First-principles data

When cubic Li$_{3}$Ge in Fm-3m, cubic is calculated with PBE, the volume per atom is 15 Å3/atom.
When monoclinic SrGeRuO$_{5}$ in C2/c, monoclinic is calculated with r2SCAN, the net spin moment is 0.0 μ_B/atom.
When RbInMo2O8 in P-3m1 is calculated with r2SCAN, the net spin moment is 0.0 μ_B/atom.
We ran r2SCAN on LiPt in Fd-3m and found that its density ρ is 11.86 g/cm^3, its energy relative to the most stable decomposition products is 222 meV atom⁻¹, its energy of cohesion is 4.05 eV per atom and its density of states at the Fermi energy is 1.02 per eV per atom.
We ran PBE on orthorhombic Lu$_{2}$S$_{3}$ in Pnma, orthorhombic and found that its volume per atom is 25 Å3/atom.
When alpha-Ag$_{2}$CO$_{3}$ is calculated with r²SCAN+D4, the formation enthalpy is -0.8 eV per atom. In the lab, Ag2CO3 (P21/m) shows a formation enthalpy of -506.14 kJ/mol (298 K).
When monoclinic BiCdO$_{2}$Br in P2$_{1}$/m, monoclinic is calculated with r2SCAN, the formation enthalpy is -1.3 eV per atom.
We ran r2SCAN on tetragonal KLiS in P4/nmm, tetragonal and found that its volume per atom is 22 Å3/atom.
When monoclinic CsCoCrF$_{6}$ in C2/m, monoclinic is calculated with r²SCAN+U, the density ρ is 4.25 g/cm^3 and the energy relative to the most stable decomposition products is -24 meV atom⁻¹.
We ran r2SCAN on rhombohedral ScMgFe$_{3}$Co in R3m, rhombohedral and found that its volume per atom is 14 Å3/atom.
We ran PBE on Zr5Cd3 in P63/mcm and found that its formation enthalpy is 0.0 eV per atom.
We ran r²SCAN+U on monoclinic La$_{2}$CrO$_{2}$I$_{4}$ in C2/m, monoclinic and found that its formation enthalpy is -2.2 eV per atom.